Calculated properties

Compound; Space group; Case; Theory; Remark; Result
Rb3ZnH5; I4/mcm; -; HSE06; -; "calculated largest E_g near the Fermi energy 4.318 eV; calculated E_gap (HOMO-LUMO) 4.318 eV"
MoW3Rh8; Cm; -; PBEsol; -; E_f -0.3 eV per atom
monoclinic AlB₂SbAs₂; #8; -; PBEsol; -; "D(E) averaged from about 0.4 eV below to about 0.4 eV above E_F 0.195 states/eV per atom; shear modulus (VRH average) 52.74 GPa; Hill-averaged Young's modulus 134.3 GPa; ν_H 0.274; longitudinal wave speed c_L in a polycrystal 5.756 km s⁻¹; transverse sound velocity v_t of the polycrystalline aggregate 3.213 km s⁻¹"
triclinic Pb₄AsI₅; #2; neutral Pb_I defect (site 1 of 3), 30-atom cell; r2SCAN; doubtful; "M_tot per cell 1 μB; largest on-site spin moment 0.407 μB"
trigonal OsCrTlO₆; #149; -; HISS; -; net spin moment 0.3 Bohr magnetons per atom
cubic Nb₄LaLi₃O₁₂; #204; Zr_Nb defect, 1 in 8; HSE06; -; substitution energy E_sub -2.5 eV
orthorhombic ScSbTe (001); #62; 14.5 Å film; PBEsol; -; E_vac − E_VBM 4.2 eV
monoclinic Nb₂AlYO₈; #5; -; PBEsol; -; "shear modulus (VRH average) 72.71 GPa; Hill-averaged Young's modulus 194.7 GPa; highest zone-center phonon frequency of the computed cell 786.0 1/cm; ν_H 0.339; longitudinal wave speed c_L in a polycrystal 7.334 km s⁻¹; transverse sound velocity v_t of the polycrystalline aggregate 3.618 km s⁻¹"
trigonal AuLaAsH; #156; -; r2SCAN; -; calculated E_g 0.4 eV
monoclinic Al₅Cu₃IrRu; #8; -; r2SCAN; -; "D(E) averaged from about 0.4 eV below to about 0.4 eV above E_F 0.309 states/eV per atom; mixing energy relative to Ir₂Cu₃Al₅ and Ru₂Cu₃Al₅ in the C2/m structure 3.121 meV per atom"
Cd4HgS5; Imm2; (010) surface, 10.3 Å film; PBEsol; -; E_vac − E_VBM 5.8 eV
Ir6Zn5Ge; Cmmm; (010) surface, 6.4 Å film; HSEsol; -; D(E) averaged from about 0.2 eV below to about 0.2 eV above E_F 0.344 states/eV per atom
NiCu2Al2; Cm; (010) surface, 5.3 Å film; optB86b-vdW; doubtful: it includes the strain energy of another functional's geometry; surface energy γ 1.9 J/m2
triclinic ordered Ge₀.₆₈₇₅Si₀.₃₁₂₅; #1; C_Ge defect (site 1 of 11), 1 in 44; LDA; doubtful: it includes the strain energy of another functional's geometry; substitution energy E_sub 2.0 eV
Fe10GaAl5; C2; neutral Fe vacancy (11-fold site), 32-atom cell, from the pure elements; PBEsol; -; formation energy E_f 0.9 eV
HfNb5C4; P-1; neutral Hf interstitial, 30-atom cell, from the pure elements; OFR2; doubtful: it includes the strain energy of another functional's geometry; formation energy E_f 4.4 eV